Calculated properties

According to LDA, a two-layer PtSSe on HfS2 heterostructure in the AbC CaB stacking, with Se-Pt-S sequence from the bottom in the top layer (site order bottom to top, uppercase = anion, coherently strained layers) (remark: not checked against measurements) has a relative energy with respect to AbC AbC stacking of 80.70 meV per unit cell, a vertical separation between the closest atomic planes of neighboring layers of 3.527 Å and a Δφ (electrostatic potential in vacuum, above minus below) of -518.7 mV.
At the r²SCAN+rVV10 level, a parallel bilayer of CdI2-type ZnBr2 on SnSe2 midway between AbC AbC and AbC BcA stacking (sites lettered from the bottom, anions in capitals, strained to a common lattice) (remark: not checked against measurements) shows a relative energy with respect to AbC AbC stacking of 14.42 meV per unit cell, a vertical separation between the closest atomic planes of neighboring layers of 3.374 Å and a Δφ (electrostatic potential in vacuum, above minus below) of 77.9 mV.
At the LDA level, the SnSSe/ZrS2 heterobilayer (SnSSe on top, ordered S-Sn-Se from the bottom) at the midpoint between the AbC AbC and AbC BcA stackings (site order bottom to top, uppercase = anion, coherently strained layers) (remark: not checked against measurements) shows a relative energy with respect to AbC AbC stacking of 28.82 meV per unit cell, a vertical separation between the closest atomic planes of neighboring layers of 2.919 Å and a Δφ (electrostatic potential in vacuum, above minus below) of 274.0 mV.
At the optB86b-vdW level, a bilayer of BiTeI (Te-Bi-I from the bottom) midway between AbC AbC and AbC BcA stacking (sites labeled bottom to top, uppercase for anions and lowercase for cations) (remark: not checked against measurements; sensitive to the choice of valence shells) shows a relative energy with respect to AbC AbC stacking of 26.42 meV per unit cell and a vertical separation between the closest atomic planes of neighboring layers of 3.356 Å.